Crystal; Space group; Method; Remark; Shear sound speed (polycrystalline) [km/s]; Debye temperature (elastic) [K]
Cd4SeSPo2; I-4; PET-MAD-S 1.6 (machine-learned potential); -; 1.440; 151.9
SrMnSi; P4/nmm; DFT-PBEsol; -; 2.450; 282.8
As3 Ca3 Cu6 P2 Sb1; P31m, trigonal; MACE-MPA-0 (machine-learned potential); -; 1.991; 246.6
Cs2K2ZnBiSb; R3m; SevenNet-0 (machine-learned potential); -; 1.154; 102.2
Cu3 Ni1 Se1 Te3; R3m, rhombohedral; DFT-r2SCAN; -; 1.358; 159.4
Cr1 Ga4 Ti4 W1; P4/m, tetragonal; MACE-MPA-0 (machine-learned potential); -; 3.212; 423.4
As10 P2 Ru4 Y1; P1, triclinic; SevenNet-l3i5 (machine-learned potential); -; 2.144; 274.8
Cu3 Ta3 Ti1; P-6m2, hexagonal; EAM (force field); -; 1.534; 208.4
Bi1 Mg1 P1 Sr2; Cmc2_1, orthorhombic; PET-OMat-S (machine-learned potential); -; 2.210; 230.8
As3 Bi2 La8 P1 Te2; C2/m, monoclinic; DFT-HSE06; -; 2.380; 248.3
Al2 Ir3 Mn1; P-3m1, trigonal; DFT-PBEsol; -; 2.910; 407.1
Zr3TiNi8; Immm; EAM (force field); doubtful: it relaxed to a cell whose proportions differ from the given one's by over 8%; 2.417; 339.1
Co4 Ga1 Sc5; P4/mmm, tetragonal; DFT-PBEsol; -; 3.083; 412.8
Nb4 Ru3 V1; Cmmm, orthorhombic; PET-OMat-S (machine-learned potential); -; 2.855; 379.0
C10 Hf3 Ta4 Ti1 V2; Pm, monoclinic; MACE-MPA-0 (machine-learned potential); -; 4.213; 623.7
Cd5 Hg1 Mg4 Te10; C222, orthorhombic; PET-MAD-S 1.6 (machine-learned potential); -; 1.458; 150.1
Ca4 Ga2 Ge1 Ir4 Si1; I4mm, tetragonal; MACE-MPA-0 (machine-learned potential); -; 2.177; 261.9
Ag2 Cd5 Mg1 Y8; I4/mmm, tetragonal; PET-MAD-S 1.6 (machine-learned potential); -; 2.194; 247.0
Cd5 Hg2 Mg1 Te8; Pm, monoclinic; PET-OMat-S (machine-learned potential); -; 1.492; 150.5
BaSrW2O8; I-4; DFT-r2SCAN; -; 2.186; 289.9
YIr2O6; P-31m; DFT-PBEsol; not the ground state; 2.415; 350.7
Lu2 Nb1 O8 V1; C2, monoclinic; CHGNet 0.3.0+D3(BJ) (machine-learned potential); -; 2.369; 350.8
Co2BiO6; P-31m; DFT-PBEsol; -; 3.245; 487.7
Co1 Mo2 Ni1 Rh4; Ima2, orthorhombic; MACE-MPA-0 (machine-learned potential); -; 3.422; 476.4